Computed values

[GGA-PBEsol] GeSi2O6 [C222], +3% uniaxial strain along [001] (remark: doubtful): direction-averaged hole mass mh (harmonic mean) = 2.463 m_e
[rVV10] BeSnS2 [P-6m2, #187] (remark: doubtful): direction-averaged hole mass mh (harmonic mean) = 1.237 m_e
[GGA-PBEsol] MgS (magnesium sulfide) [P63mc, #186], (11-20) in-plane biaxial strain of -1.5%: direction-averaged hole mass mh (harmonic mean) = 0.681 m_e, strain energy Es = 2.318 meV/atom, mean biaxial stress (tension positive) = -1.060 GPa
[GGA-PBE] ZnCdI4, atomically thin sheet: direction-averaged hole mass mh (harmonic mean) = 0.622 m_e, mean 2D Young's modulus = 20.32 N/m